We ran r²SCAN on Pt2Pd3Fe (#65) and found that its reflectance at 450 nm is 70 %, its reflectance at 550 nm is 70 %, its reflectance at 633 nm is 71 % and its reflectance at 650 nm is 72 %.
We ran r²SCAN on Ga3Pd4 (#148) and found that its reflectance at 450 nm is 48 %, its reflectance at 550 nm is 54 %, its reflectance at 633 nm is 61 % and its reflectance at 650 nm is 62 %.
We ran r²SCAN on PtZrSi (#62) and found that its reflectance at 450 nm is 47 %, its reflectance at 550 nm is 49 %, its reflectance at 633 nm is 55 % and its reflectance at 650 nm is 55 %.
We ran r²SCAN on Ga3Pt4Sr2As (#115) and found that its reflectance at 450 nm is 50 %, its reflectance at 550 nm is 62 %, its reflectance at 633 nm is 67 % and its reflectance at 650 nm is 68 %.
We ran r²SCAN on Sr2PtCu3Sn4 (P-4m2) and found that its reflectance at 450 nm is 42 %, its reflectance at 550 nm is 51 %, its reflectance at 633 nm is 64 % and its reflectance at 650 nm is 65 %.
We ran r²SCAN on Ni2HfSi2 (#139) and found that its reflectance at 450 nm is 40 %, its reflectance at 550 nm is 44 %, its reflectance at 633 nm is 42 % and its reflectance at 650 nm is 42 %.
When Pd2SmGe2 (#139) is calculated with r²SCAN, the reflectance at 450 nm is 37 %, the reflectance at 550 nm is 42 %, the reflectance at 633 nm is 53 % and the reflectance at 650 nm is 55 %.
When Bi5Ti3Cs (#191) is calculated with r2SCAN+rVV10, the reflectance at 450 nm is 37 %, the reflectance at 550 nm is 38 %, the reflectance at 633 nm is 36 % and the reflectance at 650 nm is 36 %.